According to HSE03, Al1 Mn5 Si2 (I4/mmm, #139) (remark: doubtful: it relaxed to a cell whose proportions differ from the given one's by over 8%) has a volume of 15.3 Å³/atom.
At the DFT-r2SCAN level, Al1 Au1 S2 (I-42d, #122) shows an energy of formation of -0.73 eV/atom.
At the r2SCAN+D4 level, Li2UO4 (Cmmm) shows a mean electronic relative permittivity of 3.618 and a long-wavelength refractive index (mean over directions) of 1.902.
According to DFT-PBEsol, C4H4As8 (P2_1/c, #14) has a mean electron mass of 0.79 m_e.